First-principles data

compound & space group & system & functional & remark & surface energy [J/m²] & observed \\
\hline
(110)-oriented rock-salt LuSe surface & #225 & d_slab = 15.9 Å & PBE+D4 & doubtful: it includes the strain energy of another functional's geometry & 1.08 & - \\
(100)-oriented D022 TiAl3 surface & #139 & d_slab = 9.6 Å & MACE-MPA-0 (machine-learned potential) & - & 1.76 & - \\
(10-10)-oriented hexagonal TiCoSi surface & #189 & d_slab = 5.2 Å & PBEsol & - & 3.16 & - \\
(11-20)-oriented rhombohedral GaAl4As3Sb2 surface & #160 & d_slab = 8.4 Å & PET-OMat-S (machine-learned potential) & - & 0.55 & - \\
(100)-oriented orthorhombic ordered Mg0.5Zn0.5O surface & #31 & d_slab = 9.9 Å & MACE-MPA-0 (machine-learned potential) & - & 1.12 & - \\
(11-20)-oriented rhombohedral Be3ZnS2Te2 surface & #160 & d_slab = 9.6 Å & PBEsol & doubtful: it includes the strain energy of another functional's geometry & 0.39 & - \\
(0001)-oriented dhcp Al surface & - & d_slab = 4.7 Å & PET-OMAD-S (machine-learned potential) & - & 0.87 & Al (phase not stated): mean surface energy = 1.08 J/m² (at melting point) \\
CuGaPCl & R3m & (11-20) surface, 7.7 Å film & r²SCAN & doubtful: it includes the strain energy of another functional's geometry & 0.53 & - \\